At the r²SCAN level, La4IrIn12 [Im-3m] shows a modulus of rigidity of 42 GPa and a Young's modulus of 103 GPa.

At the r²SCAN level, Na2HgS2 [Cmce] shows an average volume per atom of 25.4 Å3/atom.

At the r²SCAN level, CuVMo3S8 [Pnma] shows a ΔHf of -0.92 eV per atom.

At the a fit to the RPA's screening (on r2SCAN's bands) level, ZnSiP2 (zinc silicon phosphide) [P-4m2] shows an inverse screening radius of 1.27 Å⁻¹.